Simulation summary

lanthanum-doped Hf0.5Zr0.5O2 in the polar Pca2_1 phase, La on 6.25% of cation sites with compensating V_O on 1.56% of O sites, (001) growth plane, +1% biaxial strain, disorder represented by a single quasi-random Hf15Zr15La2O63 supercell by r²SCAN+rVV10 => effective CN of La 6.6, mean bond distance of La to its bonded neighbours 2.401 Å, effective CN of Hf 6.6, mean bond distance of Hf to its bonded neighbours 2.139 Å, effective CN of Zr 6.5, mean bond distance of Zr to its bonded neighbours 2.146 Å